First-principles data

Zr3Ru (Immm) was studied in PET-MAD-S 1.6 (machine-learned potential), where its incompressibility equals 104 GPa.
TiPdAuIn (#216) was studied in PET-OMat-S (machine-learned potential), where its incompressibility equals 129 GPa.
NbCu3 (#129) was studied in PBEsol, where its incompressibility equals 169 GPa.
Au2AgZn (P4/mmm) was studied in PET-OMAD-S (machine-learned potential), where its incompressibility equals 132 GPa.